Calculated properties

When a surface Hf atom (bonded to 6 O, and to N of the adsorbate; 1.2 Å below the adsorbate-free surface's top heavy atom) beside intact adsorbed NF3 on hydroxylated (001) face of monoclinic-phase HfO₂ bearing 7.6 bridging OH groups per square nanometer (coverage = 0.95/nm2) is calculated with r2SCAN ΔSCF on r2SCAN+rVV10 geometries (remark: its lab check passed, but had no case like this; at best metastable, as a reacted form is lower; less sure for a transition metal in a compound), the Hf 4f7/2 CLS relative to the substrate component is 0.02 eV, the Hf 4f7/2 core-level shift excluding final-state screening, relative to the same line of the substrate is -0.20 eV and the relaxation contribution to the Hf 4f7/2 chemical shift with respect to the substrate peak is 0.22 eV.